Task: estimate the ωB97M-V//r2SCAN+rVV10 result for Sn(NMe2)4 adsorbed on bare bixbyite In2O3(111) (molecularly adsorbed at 0.56 per nm²) (remark: not checked against measurements; a bond of the surface opens).
Answer: E_ads (negative for stable adsorption) -3.18 eV

Q: What does r²SCAN give for an unsupported 0.45-nm-thick nanosheet with (100) faces, made of tantalum carbide (space group Fm-3m) (2-layer slab) (remark: not checked against measurements)?
A: The E − E_bulk per atom at 0 K is 0.565 eV atom⁻¹ and the excess energy per unit nominal surface area at 0 K is 1.81 J m-2.

Q: What does ωB97M-V/SMD//B3LYP-D4 give for the aqueous cleavage of the Ge-N bond of Ge(OH)3-NHGeH3 (a cluster model of germanium oxynitride) by H2O2 (keeping its O-O bond) (1 M etchant, 3 more waters treated explicitly, associative channel) (remark: this method missed its lab check)?
A: The third-intermediate (adduct) electronic energy relative to the reactants at infinite separation is -78.0 kJ mol⁻¹, the TS4 electronic energy relative to infinitely separated reactants (Ge-N bond scission) is -31.3 kJ mol⁻¹ and the electronic energy ΔE of the product complex referenced to the free reactants is -77.2 kJ mol⁻¹.

Q: What does PBEsol give for a 5-atom Bi cluster on monolayer WS2 (unreacted with the surface) (remark: the same calculation in r2SCAN+rVV10 missed its lab check)?
A: The energy change on going from the flat-lying to the heaped or upright form is -1.18 eV.

Task: estimate the harmonic transition-state theory on rev-vdW-DF2 result for the reaction Ir(CH2CH)(C2H4)(acac)* → Ir(CH2CH)(acac)* + C2H4* on Ir(100) (acac: acetylacetonate) (remark: this method missed its lab check on barriers; DFT didn't follow the whole path).
Answer: log10 k_f(200 °C) in s⁻¹ 6.9, log10 k_f(300 °C) in s⁻¹ 7.9, log10 k_f(400 °C) in s⁻¹ 8.7 and 300 °C reverse rate constant per site at unit coverages, log10(k/s⁻¹) 6.9

Task: estimate the RPBE on rescaled r2SCAN geometries result for an unsupported 0.65-nm-thick nanosheet with (11-20) faces, made of molybdenum phosphide (space group P-6m2) (4 atomic planes, ordered array of 5.6 N adatoms per nm² on the upper surface, at 300 K, current flow in the [0001] direction) (remark: not checked against measurements; functionals differ widely on its moments).
Answer: ballistic conductance normalised to width 5.34 G₀/nm, G_ballistic/A 0.636 ×10¹⁵ S/m², Sharvin conductance per unit area relative to the bulk value 0.863, bulk-normalized conductivity (CRTA, same τ as bulk) 0.310, relative contribution of the majority spin channel to the total ballistic conductance 44 % and ballistic conductance relative to the clean film along the same crystal direction 0.987

Q: What does r2SCAN+rVV10 give for the 7-cation-layer α-Al2O3(0001) slab (corundum, R-3c) in vacuum (indexed on a 4.8 × 4.8 × 13.0 Å cell, 2×2 cell, bare, doped with 2 N for O and 1 O vacancy per 78 Å² cell, dopants in the second cation layer) (remark: not checked against measurements; includes a move of the O vacancy to the surface)?
A: The average change in bond vectors upon doping, cation layer 1 counted from the surface near the dopants is 0.31 Å, the average change in bond vectors upon doping, cation layer 2 counted from the surface near the dopants is 0.16 Å, the average change in bond vectors upon doping, cation layer 3 counted from the surface near the dopants is 0.04 Å, the average change in bond vectors upon doping, cation layer 4 counted from the surface near the dopants is 0.01 Å, the average change in bond vectors upon doping, cation layer 5 counted from the surface near the dopants is 0.00 Å and the average change in bond vectors upon doping, cation layer 6 counted from the surface near the dopants is 0.00 Å.

Q: What does RPBE + harmonic transition-state theory on rescaled rev-vdW-DF2 geometries and vibrations give for inward migration of atomic fluorine at the (111) surface of copper (most weakly bound F adatom at a coverage of 5.9 atoms/nm² (3 per cell), the rest remaining adsorbed, from its most stable surface site to its most stable subsurface site within 2.15 Å of the surface) (remark: not checked against measurements; a lower route may have been missed; rough, as the saddle is mainly a motion of other atoms; the saddle leads to a state with another adatom moved)?
A: The log10 of the rate coefficient in 1/s at 200 °C is -12.3, the log10 of the rate coefficient in 1/s at 300 °C is -8.0 and the log10 of the rate coefficient in 1/s at 400 °C is -4.9.

Q: What does LDA on r2SCAN+rVV10 geometries give for a free-standing (001) film of 6 cation layers cut from antipolar orthorhombic (Pbca) ZrO2 (indexed on a 10.1 × 5.3 × 5.1 Å cell, bare, doped with 2 Al for Zr and 1 O vacancy per 53 Å² cell, dopants in the middle layers) (remark: not checked against measurements; the doped film is only metastable; includes a rearrangement of a face)?
A: The dopant solution energy with corundum Al2O3 and monoclinic ZrO2 as reservoirs is 1.507 eV per Al and the magnitude of the doping-induced change in the vacuum-level step is 0.32 eV.

Q: What does r2SCAN+rVV10 give for the band of the Si-H stretch of SiH bonded to three Rh (one mode per cell) at the reacting site after the step SiH2Cl* → SiH2* + Cl* (earlier: SiH2Cl2 dissociates at its bond to Cl) on bare Rh(111) (1.0 nm² cell) (remark: the product may have lower forms)?
A: The mean internuclear distance r of the bonds taking part in the stretch is 1.491 Å and the interatomic force constant along the bond axis, from the Cartesian Hessian is 16.5 eV/Å².

Q: What does HSE06 ΔSCF on r2SCAN+rVV10 geometries give for a surface N atom (bonded to H and 3 Ga; level with the adsorbate-free surface's top heavy atom) beside reacted H2O (split into OH (on Ga) and H (on N)) on bare GaN(10-10) (coverage 1.01 per nm²) (remark: its lab check passed, but had no case like this; other products may be lower)?
A: The binding energy E_b of the nitrogen 1s level with respect to the vacuum level of the surface without adsorbates (calibrated to one measured line) is 402.69 eV and the E_B(N 1s) − E_B(substrate N 1s) is 0.90 eV.

Task: estimate the RPBE on rescaled r2SCAN geometries result for cleavage through a sheet of B on Si sites in the (001) plane of MoSi2 (space group I4/mmm) (C11b structure, 2.44 B per nm² or 1 per 4 primitive cells of the plane, neutral cell, cut between atomic planes 1.33 Å apart, with Si outermost on both sides) (remark: not checked against measurements; may be of another magnetic state).
Answer: change in the work of rigid separation from the pure host value, per boron atom 0.08 eV, rigid-block cohesive strength estimated at the separation of maximum traction in r2SCAN 32.5 GPa and relative change in cohesive strength vs. the pure crystal (estimated at the r2SCAN peak-stress separation) 0.9 %

Task: estimate the ωB97X-D3(BJ) result for the gas-phase protolysis Hf(CH3O)3I + HI → Hf(CH3O)2I2 + CH3OH.
Answer: length of the first reactant's hafnium–oxygen bond undergoing reaction 1.91 Å, Mayer bond index for the Hf-O bond that reacts in the first reactant 1.06, Hirshfeld charge of Hf in the first reactant 0.77 e, second reactant's reacting H–I bond length 1.61 Å and Mayer bond order (MBO) of the reactive H–I bond in the second reactant 0.99

Q: What does TASK give for an N vacancy plus Cl close to the interface between Si3N4 and a polar face of Al0.25Ga0.75N (1.2 Å into amorphous Si3N4 from interface 1 (metal-polar Al0.25Ga0.75N(0001)/Si3N4)) (remark: one site in one model; a metastable level in HSE06; includes a wider rearrangement of the stack; the same calculation in HSE06 missed its lab check)?
A: The thermodynamic charge transition level ε(+1/0) referenced to the Al0.25Ga0.75N valence band maximum is 2.45 eV.

Q: What does TASK on r2SCAN geometries give for α-Ga2O3 (R-3c) with Ce on 1.56% of the Ga sites (6.5×10²⁰ cm⁻³) (periodic array of neutral dopants, at the undoped r2SCAN lattice, no spin-orbit coupling) (remark: not checked against measurements; dopant states pin the Fermi level, so the carrier count is an estimate)?
A: The E_F − E_C is 0.277 eV.

Task: estimate the ωB97M-V/SMD//B3LYP-D4 result for the reaction In(OH)2(H2O)-PH2 + CH3COOH (aq, In-P cleavage, InP cluster model) (microsolvated by 3 extra waters, 1 mol/L etchant, metal binds the entering ligand first) (remark: this method missed its lab check; includes the metal's uptake of water; the metal may hold too few waters).
Answer: electronic energy of transition state 1 (indium–oxygen bond formation) referenced to the infinitely separated reactants -76.2 kJ mol⁻¹, E_elec of the In–O bond-forming transition state TS2 relative to the sum of the isolated reactant energies -101.1 kJ mol⁻¹, IM2 electronic energy vs. isolated reactants (non-water ligand added to metal, target bond unbroken) -108.2 kJ mol⁻¹ and electronic energy change from the separated reactants to transition state 3 (hydrogen transfer) 2.8 kJ mol⁻¹